Simulation summary

According to r²SCAN, LiPtAl (space group F-43m) has a volume of 16.6 A^3/atom.
At the PBEsol, at 300 K with vibrations level, La2Al3Ge4 (space group Cmce, no. 64) shows a PBEsol volume at 300 K including vibrational effects of 20.54 A^3/atom.
According to r2SCAN+D4, HfSe3 (space group P21/m) has a mass per unit volume of 7.21 g/cm³ and a signed distance to the hull of all other phases (positive above) of -7 meV atom⁻¹.
At the r²SCAN level, NaTaMoO6 (space group R3, no. 146) shows an εs of 40.0.
At the r²SCAN level, CaGa2 (space group P63/mmc, no. 194) shows a ρph(300 K) along the most conductive axis of 25.83 μΩ cm, a ratio of the largest to the smallest principal resistivity of 2.12, a ρph(77 K) from Ziman's formula with r2SCAN of 4.86 μΩ cm, a temperature coefficient of the phonon-limited resistivity at 300 K in r2SCAN of 0.36 % per K, an electron transport lifetime τtr at 300 K (Drude model, r2SCAN) of 42.4 fs and a plasma energy ħω_p (r2SCAN) of 1.92 eV.
According to HSE, K2Ni3S4 (space group Fddd) has a calculated band gap of 2.21 eV.
At the r2SCAN+rVV10 with independent particles and G0W0's gap, at long wavelengths level, Al2TeO6 (space group P-31m, no. 162) shows a zero-frequency birefringence at the independent-particle level of 0.034 and an independent-particle refractive index in the long-wavelength limit of 1.83.
According to r²SCAN, ThMo2O8 (space group I4/m) has a magnetic moment of 0.00 μ_B/atom.
According to r2SCAN+rVV10, from the optical spectrum, HgTaS2 (space group Pmc21, no. 26) has a conduction-electron plasma energy of 3.35 eV.
According to derived from a calculation of effective masses (r2SCAN on HSE06+D3's structure, without spin-orbit coupling), TaNbO4Br2 (space group Cm, no. 8) has an electron effective mass averaged in the layer plane from r2SCAN of 0.45 m_e.
At the r²SCAN level, orthorhombic Ca2Si (space group Pnma, no. 62) shows a mass per unit volume of 2.18 g/cm³, a signed distance to the hull of all other phases (positive above) of -43 meV atom⁻¹ and a crystal binding energy relative to isolated atoms of 3.49 eV/atom. In the lab, it shows a density of 2.12 g/cm³ (X-ray density).
According to vdW-DF-cx, MgSnTe2 (space group P4/mmm, no. 123) has a ΔEf of -0.54 eV/atom.
At the the Bethe-Salpeter equation (on r2SCAN's bands) level, Ba3(BO3)As (space group P63/mmc, no. 194) (gap: HSE06) shows a S1 exciton binding energy (BSE) of 0.464 eV.
At the GGA-PBEsol level, PtInTe (space group F-43m) shows a volume of 23.2 A^3/atom.
At the r²SCAN level, KY(TeO3)2 (space group Pnma, no. 62) shows a calculated EP at the smallest direct gap of 0.00 eV.
According to r²SCAN, Na2Al2O(BO3)2 (space group P312, no. 149) has a magnetic moment of 0.00 μ_B/atom.
According to r²SCAN, Cs2InBiH2 (space group Imm2) has a volume of 32.1 A^3/atom.
According to r²SCAN, Cs2Cd2SnSb (space group P4mm) has a calculated band gap of 0.00 eV.
At the r2SCAN+rVV10 level, FrGeCl3 (space group Cmc21, no. 36) shows a mode-averaged longitudinal polar-optical phonon energy of 24 meV and a static relative permittivity εs entering the polaron model of 10.0.
At the HSE06+D3 level, C6H6N4 (space group P-1, no. 2) shows a calculated direct band gap of 4.19 eV, a mass per unit volume of 1.43 g/cm³ and a signed distance to the hull of all other phases (positive above) of 166 meV atom⁻¹.
At the r2SCAN+rVV10, averaged at 300 K level, BiCl (space group C2/m, no. 12) shows an avg. mh* of 0.44 m_e.
At the G0W0 with spin-orbit coupling level, rhombohedral NaNbO3 (space group R3c, no. 161) shows a calculated band gap of 4.59 eV. When NaNbO3 (Pbcm) is measured, the band gap is 3.4 eV (approximate typical value).
According to r²SCAN, chalcopyrite CaGeN2 has a hole effective mass in the heaviest direction of 1.98 m_e, a separation ΔE between the top valence band and the next lower band at the hole band edge of 0.71 eV, a minimum vertical separation between the two lowest conduction bands near the CBM of 1.14 eV, a minimum VB1–VB2 splitting over states near the VBM of 0.61 eV, an energy of the lowest opposite-spin conduction state above the conduction band minimum of 0.00 eV and an abs(Ev↑ − Ev↓) of 0.00 eV.
At the r2SCAN+rVV10 level, ScOCl (space group P-6m2, no. 187) shows a mass per unit volume of 3.02 g/cm³, a signed distance to the hull of all other phases (positive above) of 266 meV atom⁻¹ and a crystal binding energy relative to isolated atoms of 5.87 eV/atom.